Computed values

When tetragonal CrGeAl<sub>2</sub> in I4/mmm, #139 ([100]–[001] shear strain: +5.4%) is calculated with PBEsol, the magnetic moment is 0.00 μB per atom.

When Zn9Mn3Y in No. 12 is calculated with HISS (remark: not the ground state), the density of states within about 0.4 eV of the Fermi level is 0.311 states/eV per atom, the spin polarisation near the Fermi level is -4.31 % and the largest spin moment on one atom is 4.201 μB.

We ran HSEsol on Ti9Cd3CN2 in P-3m1 and found that its calculated band gap is 0.00 eV.

When rhombohedral Ca<sub>6</sub>W<sub>2</sub>N<sub>6</sub>O in R-3, #148 (at p = 9 GPa) is calculated with r2SCAN+rVV10, the volume is 14.8 Å³ per atom.

When rhombohedral Li<sub>2</sub>SiWO<sub>6</sub> in R3, #146 is calculated with LDA, the volume is 9.4 Å³ per atom.

When rhombohedral CoRh<sub>3</sub>P<sub>4</sub>S<sub>4</sub> in R3, #146 is calculated with HSE06, the calculated smallest direct gap is 2.385 eV and the hole mass (harmonic mean over directions) is 0.398 m_e.

We ran PBEsol+DMFT on orthorhombic Ca<sub>4</sub>Mn<sub>3</sub>Zn in Pmm2, #25 (at p = 3 GPa) and found that its largest lasting moment of a d shell in the paramagnet is 3.706 μB and its largest instantaneous moment of a d shell is 3.773 μB.

We ran HSE06+D3(BJ) on monoclinic ZnHg<sub>3</sub>P<sub>8</sub> in C2/m, #12 (biaxially strained by +0.75% in the (100) plane) and found that its calculated band gap is 0.00 eV.

When orthorhombic CrRhNi<sub>2</sub> in F222, #22 is calculated with WC, the density of states within about 0.4 eV of the Fermi level is 1.291 states/eV per atom and the largest spin moment on one atom is 1.532 μB.

When orthorhombic PuGe in Pnma, #62 is calculated with PBEsol, the bulk modulus is 70 GPa.

When orthorhombic In<sub>2</sub>GeS in Pmn2<sub>1</sub>, #31 (at p = 3 GPa) is calculated with PET-OMat-S+D3(BJ) (machine-learned potential), the volume is 25.8 Å³ per atom.

We ran optB88-vdW on SrIr2P2 in I4/mmm and found that its density of states within about 0.2 eV of the Fermi level is 0.397 states/eV per atom.

When Fe3Pt2Pd5 in P4/mmm (on the lattice of Fe3Pt2Ni5) is calculated with r²SCAN, the magnetic moment is 1.10 μB per atom.

We ran HSE06 on tetragonal Au<sub>4</sub>NiCd in P4/mmm, #123 and found that its calculated band gap is 0.00 eV.

We ran HSE12 on NbI5 in P-1 (at 6 GPa) and found that its calculated smallest direct gap is 1.084 eV.

When monoclinic Mg<sub>2</sub>CdGeS<sub>4</sub> in Cm, #8 (+3% (001) biaxial strain, out-of-plane dimension fixed) is calculated with r2SCAN+rVV10, the energy relative to the unstrained cell is 17.32 meV/atom and the mean in-plane stress, positive in tension is 4.607 GPa.